Q: What does r2SCAN+rVV10 on rescaled r2SCAN geometries give for interstitial S in cubic TaC [Fm-3m] (S on the C site with the host atom pushed off it, p(H2S) = p(H2) = 1 bar, assuming no compound formation) (remark: not checked against measurements; the small cell strains the interstitial, raising its energy)?
A: The log10 of the solubility in S atoms per host atom (100 °C) is -97.1, the log10 of the solubility in S atoms per host atom (400 °C) is -54.8 and the log10 of the solubility in S atoms per host atom (800 °C) is -35.0.

Task: estimate the r2SCAN result for interstitial S in cubic Al [Fm-3m] (H2S/H2 atmosphere at 1 bar per gas, in the absence of compound formation) (remark: not checked against measurements).
Answer: log10 of the solubility in S atoms per host atom (100 °C) -33.3, log10 of the solubility in S atoms per host atom (400 °C) -19.5 and log10 of the solubility in S atoms per host atom (800 °C) -13.0

Task: estimate the RPBE on rescaled r2SCAN geometries result for interstitial S in hexagonal WC [P-6m2] (kick-out configuration with S on the C site, in equilibrium with 1 bar S2, provided no compound precipitates) (remark: not checked against measurements).
Answer: log10 of the solubility in S atoms per host atom (100 °C) -79.1, log10 of the solubility in S atoms per host atom (400 °C) -46.0 and log10 of the solubility in S atoms per host atom (800 °C) -30.6

Task: estimate the r2SCAN+rVV10 on rescaled r2SCAN geometries result for interstitial S in NbAl3 [I4/mmm] (under 1 bar of S2, if no compound forms) (remark: not checked against measurements).
Answer: log10 of the solubility in S atoms per host atom (100 °C) -47.8, log10 of the solubility in S atoms per host atom (400 °C) -28.8 and log10 of the solubility in S atoms per host atom (800 °C) -20.0

Task: estimate the RPBE on rescaled r2SCAN geometries result for interstitial S in cubic Ni3Si [Pm-3m] (1 bar S2 atmosphere, in the absence of compound formation) (remark: not checked against measurements; the small cell strains the interstitial, raising its energy).
Answer: log10 of the solubility in S atoms per host atom (100 °C) -49.5, log10 of the solubility in S atoms per host atom (400 °C) -29.5 and log10 of the solubility in S atoms per host atom (800 °C) -20.1

Q: What does r2SCAN+rVV10 on rescaled r2SCAN geometries give for interstitial S in tetragonal IrO2 [P42/mnm] (S on the O site with the host atom pushed off it, p(H2S) = p(H2) = 1 bar, assuming no compound formation) (remark: not checked against measurements)?
A: The log10 of the solubility in S atoms per host atom (100 °C) is -61.3, the log10 of the solubility in S atoms per host atom (400 °C) is -35.4 and the log10 of the solubility in S atoms per host atom (800 °C) is -23.2.

Q: What does r2SCAN give for interstitial S in cubic Pt [Fm-3m] (1 bar S2 atmosphere, in the absence of compound formation) (remark: not checked against measurements; run without spin, though r2SCAN would give the crystal moments; the small cell strains the interstitial, raising its energy)?
A: The log10 of the solubility in S atoms per host atom (100 °C) is -30.5, the log10 of the solubility in S atoms per host atom (400 °C) is -19.1 and the log10 of the solubility in S atoms per host atom (800 °C) is -13.8.